## BaPd2O3 (No. 141), temperature: 900, bands: hse06, carriers: electrons, doping: 19
AMSET without the carriers' screening of phonons (r2SCAN's bands fitted to HSE06's, with spin-orbit coupling) results
AMSET-calculated electron mobility μ_e at 900 K: 2 cm2/V·s
AMSET-calculated n-type mobility at 900 K along the axis with the second-highest mobility: 1 cm2/V·s
POP share of the total electron scattering rate at 900 K (pure crystal): 94 %
intrinsic electron–polar-phonon scattering rate at 900 K: 800.6 per ps
electron mobility at n = 10¹⁹ cm⁻³ and 900 K (AMSET): 1 cm2/V·s
AMSET n-type conductivity at 900 K for n = 10¹⁹ cm⁻³: 2 S/cm

## Ag3TaTe4 (P-43m), temperature: 900, bands: hse06, carriers: electrons, doping: 19
AMSET without the carriers' screening of phonons (r2SCAN's bands fitted to HSE06's, with spin-orbit coupling) results
AMSET-calculated electron mobility μ_e at 900 K: 6 cm2/V·s
AMSET-calculated n-type mobility at 900 K along the axis with the second-highest mobility: 6 cm2/V·s
POP share of the total electron scattering rate at 900 K (pure crystal): 73 %
intrinsic electron–polar-phonon scattering rate at 900 K: 105.0 per ps
electron mobility at n = 10¹⁹ cm⁻³ and 900 K (AMSET): 5 cm2/V·s
AMSET n-type conductivity at 900 K for n = 10¹⁹ cm⁻³: 8 S/cm

## Au3NbTe4 (No. 215), temperature: 900, bands: hse06, carriers: electrons, doping: 19
AMSET without the carriers' screening of phonons (r2SCAN's bands fitted to HSE06's, with spin-orbit coupling) results
AMSET-calculated electron mobility μ_e at 900 K: 6 cm2/V·s
AMSET-calculated n-type mobility at 900 K along the axis with the second-highest mobility: 6 cm2/V·s
POP share of the total electron scattering rate at 900 K (pure crystal): 87 %
intrinsic electron–polar-phonon scattering rate at 900 K: 97.8 per ps
electron mobility at n = 10¹⁹ cm⁻³ and 900 K (AMSET): 4 cm2/V·s
AMSET n-type conductivity at 900 K for n = 10¹⁹ cm⁻³: 7 S/cm

## Sb2Se2S (Pnma), temperature: 900, bands: hse06, carriers: electrons, doping: 19
AMSET without the carriers' screening of phonons (r2SCAN's bands fitted to HSE06's, with spin-orbit coupling) results
AMSET-calculated electron mobility μ_e at 900 K: 10 cm2/V·s
AMSET-calculated n-type mobility at 900 K along the axis with the second-highest mobility: 4 cm2/V·s
POP share of the total electron scattering rate at 900 K (pure crystal): 92 %
intrinsic electron–polar-phonon scattering rate at 900 K: 318.2 per ps
electron mobility at n = 10¹⁹ cm⁻³ and 900 K (AMSET): 9 cm2/V·s
AMSET n-type conductivity at 900 K for n = 10¹⁹ cm⁻³: 15 S/cm

## high-pressure delta-V2O5, temperature: 900, carriers: electrons, doping: 19
AMSET, without screening, in r2SCAN with spin-orbit coupling results
AMSET-calculated electron mobility μ_e at 900 K: 2 cm2/V·s
AMSET thermopower at n = 10¹⁹ cm⁻³ and T = 900 K: -536 uV/K
n-type PF_max at 900 K calculated with AMSET: 7.8 μW/(cm K²)

## CoSbS (No. 61), temperature: 900, carriers: electrons, doping: 19
AMSET, without screening, in r2SCAN with spin-orbit coupling results
AMSET-calculated electron mobility μ_e at 900 K: 11 cm2/V·s
AMSET thermopower at n = 10¹⁹ cm⁻³ and T = 900 K: -578 uV/K
n-type PF_max at 900 K calculated with AMSET: 41.6 μW/(cm K²)

## KBaBiUO7 (No. 74), temperature: 900, bands: hse06, carriers: electrons, doping: 19
AMSET without the carriers' screening of phonons (r2SCAN's bands fitted to HSE06's, with spin-orbit coupling) results
AMSET-calculated electron mobility μ_e at 900 K: 1 cm2/V·s
AMSET-calculated n-type mobility at 900 K along the axis with the second-highest mobility: 0.0 cm2/V·s
POP share of the total electron scattering rate at 900 K (pure crystal): 94 %
intrinsic electron–polar-phonon scattering rate at 900 K: 978.3 per ps
electron mobility at n = 10¹⁹ cm⁻³ and 900 K (AMSET): 1 cm2/V·s
AMSET n-type conductivity at 900 K for n = 10¹⁹ cm⁻³: 1 S/cm

## ordered Mg0.25Hg0.25Cd0.5S (No. 121)
AMSET without the carriers' screening of phonons (r2SCAN's bands fitted to HSE06's, with spin-orbit coupling) results
AMSET-calculated electron mobility μ_e at 900 K: 31 cm2/V·s
n-type PF_max at 900 K calculated with AMSET: 3.4 μW/(cm K²)
AMSET thermopower at n = 10¹⁹ cm⁻³ and T = 900 K: -241 uV/K
peak n-type ZT at 900 K with an assumed lattice thermal conductivity: 0.25
AMSET-calculated n-type mobility at 900 K along the axis with the second-highest mobility: 31 cm2/V·s
intrinsic electron–polar-phonon scattering rate at 900 K: 230.5 per ps

## ordered SnTe0.25Se0.75 (No. 6), temperature: 900, bands: hse06, carriers: electrons, doping: 19
AMSET without the carriers' screening of phonons (r2SCAN's bands fitted to HSE06's, with spin-orbit coupling) results
AMSET-calculated electron mobility μ_e at 900 K: 42 cm2/V·s
AMSET-calculated n-type mobility at 900 K along the axis with the second-highest mobility: 41 cm2/V·s
POP share of the total electron scattering rate at 900 K (pure crystal): 87 %
intrinsic electron–polar-phonon scattering rate at 900 K: 115.9 per ps
electron mobility at n = 10¹⁹ cm⁻³ and 900 K (AMSET): 40 cm2/V·s
AMSET n-type conductivity at 900 K for n = 10¹⁹ cm⁻³: 65 S/cm

## half-Heusler ZrPdPb (No. 216), temperature: 900, bands: hse06, carriers: electrons, doping: 19
AMSET without the carriers' screening of phonons (r2SCAN's bands fitted to HSE06's, with spin-orbit coupling) results
AMSET-calculated electron mobility μ_e at 900 K: 74 cm2/V·s
AMSET-calculated n-type mobility at 900 K along the axis with the second-highest mobility: 74 cm2/V·s
POP share of the total electron scattering rate at 900 K (pure crystal): 96 %
intrinsic electron–polar-phonon scattering rate at 900 K: 40.1 per ps
electron mobility at n = 10¹⁹ cm⁻³ and 900 K (AMSET): 68 cm2/V·s
AMSET n-type conductivity at 900 K for n = 10¹⁹ cm⁻³: 210 S/cm

## Cu2MoO4 (No. 13), temperature: 900, bands: hse06, carriers: electrons, doping: 19
AMSET without the carriers' screening of phonons (r2SCAN's bands fitted to HSE06's, with spin-orbit coupling) results
AMSET-calculated electron mobility μ_e at 900 K: 1 cm2/V·s
AMSET-calculated n-type mobility at 900 K along the axis with the second-highest mobility: 1 cm2/V·s
POP share of the total electron scattering rate at 900 K (pure crystal): 92 %
intrinsic electron–polar-phonon scattering rate at 900 K: 369.3 per ps
electron mobility at n = 10¹⁹ cm⁻³ and 900 K (AMSET): 1 cm2/V·s
AMSET n-type conductivity at 900 K for n = 10¹⁹ cm⁻³: 2 S/cm

## FeOCl-type ZrNI, temperature: 900, bands: hse06, carriers: electrons, doping: 18
AMSET without the carriers' screening of phonons (r2SCAN's bands fitted to HSE06's, without spin-orbit coupling) results
AMSET-calculated electron mobility μ_e at 900 K: 11 cm2/V·s
AMSET-calculated n-type mobility at 900 K along the axis with the second-highest mobility: 15 cm2/V·s
POP share of the total electron scattering rate at 900 K (pure crystal): 94 %
intrinsic electron–polar-phonon scattering rate at 900 K: 316.9 per ps
n-type mobility μ from AMSET (10¹⁸ carriers/cm³, 900 K): 10 cm2/V·s
σ (AMSET, n-type, 10¹⁸ cm⁻³, 900 K): 2 S/cm